Compound & Space group & System & Theory & Remark & Result & measured \\
\hline
LaYAl2O6 & R32 & - & LAK & - & ΔHf -3.63 eV atom⁻¹ & - \\
ordered SnS1.5Se0.5 & - & isolated sheet & rev-vdW-DF2 & - & VBM depth below vacuum 6.63 eV & - \\
ordered In0.5Ga0.5Se & Pmn21 & isolated sheet, 2 ML & PBE+D3 & - & VBM depth below vacuum 5.56 eV & - \\
ZrPtGe & F-43m & (110) face, 8.7-Å-thick slab & PBEsol & - & surface energy γ 2.11 J m-2 & - \\
tiemannite (HgSe) & - & (110) face, 6.7-Å-thick slab & HSE06 & - & VBM depth below vacuum 5.88 eV & HgSe (F-43m): ionisation energy = 5.8 eV (photoelectric threshold) \\
W2MoSi6 & C2/m & (100) face, 3.9-Å-thick slab & PBEsol & - & average DOS within approximately ±0.2 eV of the Fermi level 1.209 states/eV per atom & - \\
ordered Ba0.5Ca0.5AlGa3 & C222 & - & MACE-MPA-0 (machine-learned potential) & - & volume 21.9 Å3/atom & - \\
Mo2S2SeTe & - & sheet & r2SCAN & doubtful & E_vac − E_CBM 3.55 eV & - \\
hexagonal La2O3 & - & (0001) face, 18.5-Å-thick slab & PBE+D4 & - & E_vac − E_CBM 1.58 eV & La2O3 (P-3m1): electron affinity = 1.9 eV \\
ordered In0.5Ga0.5Sb0.5As0.5 & P3m1 & (11-20) face, 8.7-Å-thick slab & PBE & - & VBM depth below vacuum 4.91 eV & - \\
ordered FeSe0.5Te0.5 & P-6m2 & (11-20) face, 8.0-Å-thick slab & PBE & - & mean nearest-neighbor separation 2.532 Å; film thickness measured between the outermost atomic centers 8.805 Å; minimum nearest-neighbour distance 2.468 Å & - \\
Pd2GeSi & P21/m & (010) surface, 5.2 Å film & PBEsol & doubtful & average DOS within approximately ±0.2 eV of the Fermi level 0.420 states/eV per atom & - \\